Crystal & Symmetry & Theory & Result \\
\hline
RbPuBr5 & No. 15 & r2SCAN+rVV10 & formation energy from the elements -1.69 eV/atom \\
Ca2MgAu2Ga3 & Cm & DFT-r2SCAN & bulk modulus K 66 GPa \\